First-principles data

1. m-hafnia, strained +1.12% in shear between [001] and [010]: DFT-r2SCAN low-frequency dielectric constant 17.7; vs measured: unstrained HfO2 (monoclinic, P21/c): static permittivity 18 (298 K, approximate)
2. Al3Ga5C2O8 (P1): DFT-r2SCAN low-frequency dielectric constant 6.8
3. rhombohedral CdIn2GeO6 (R3, rhombohedral): DFT-PBEsol (remark: doubtful) low-frequency dielectric constant 14.5
4. Al2BP2As (P3m1): DFT-PBEsol (remark: doubtful) low-frequency dielectric constant 11.2
5. BiInSe3 (P21/m): DFT-PBEsol (remark: doubtful) low-frequency dielectric constant 39.1
6. CsLi2TaS4 (I-42m): DFT-PBEsol low-frequency dielectric constant 9.1
7. monoclinic Sr4O3F2 (C2/m, monoclinic): DFT-PBEsol low-frequency dielectric constant 10.9
8. CsRbLiInH6 (P3m1): DFT-r2SCAN low-frequency dielectric constant 9.8